First-principles data

PtAl2 (space group Fm-3m, no. 225), CaF2 prototype, biaxial strain εxx = εyy > 0 with σzz = 0, z normal to (111) by DFT (r2SCAN) (remark: not checked against measurements; in r2SCAN an instability sets in before the peak) -> ideal biaxial tensile strength σid (first peak in true stress) 24.5 GPa, in-plane equibiaxial strain ΔL/L0 at the stress peak 20 %, ideal-strength-to-biaxial-modulus ratio 0.119
SiC (space group F-43m, no. 216), stretched equally in all directions within (100), thickness unconstrained by HSE06 on r2SCAN geometries (remark: not checked against measurements) -> ideal biaxial strength estimated at the r2SCAN peak strain 58.4 GPa